Calculated properties

formula & space group & system & functional & remark & result \\
\hline
(100) CdCu$_2$SiTe$_2$Se$_2$ surface & C2 & - & r2SCAN+rVV10 & - & VBM depth below vacuum 4.9 eV \\
scandium vanadium oxide (Sc$_7$V$_9$O$_{24}$) & P1 & - & r2SCAN+U & the magnetic order is undecided & magnetic moment per atom 0.5 μB per atom \\
ZrMoN2 & P63/mmc & (10-15) surface & r2SCAN & - & specific surface energy 1.2 J/m² \\
barium rhodium antimonide (BaRh$_3$Sb$_2$) & C2/m & - & r2SCAN & - & incompressibility 98 GPa \\